Simulation summary

DFT-PBEsol run on ScGe3 (space group P63/mmc) finished: energy of formation = -0.34 eV per atom
PET-MAD-S 1.6 (machine-learned potential) run on Mo3PtSe4Te4 (space group R3m) finished: energy of formation = -0.48 eV per atom